DFT results

CuTa in P4/nmm, #129; PBEsol; density of states within about 0.2 eV of the Fermi level: 0.940 states/eV per atom; mean Fermi velocity: 3.168 10⁵ m/s
Se in P3_121, #152, +1.5% biaxial strain in the (0001) plane; PBE+D3(BJ); hole mass (harmonic mean over directions): 0.263 m_e; energy relative to the unstrained cell: 0.969 meV/atom; mean in-plane stress, positive in tension: 0.408 GPa; vs experiment: unstrained Se (trigonal, P3121): hole mass 1.4 m_e (density-of-states)
Sc2In3GaN6 in P4mm, +2.4% uniaxial strain along [001], other dimensions held; PBE; mean distance to the nearest neighbour: 2.230 Å; shortest distance from Sc to its first shell of neighbours: 2.123 Å; longest distance from Sc to its first shell of neighbours: 2.487 Å
AlB5P6 in P-62m, #189, at 2 GPa; GFN1-xTB (tight binding); volume: 16.1 Å³/atom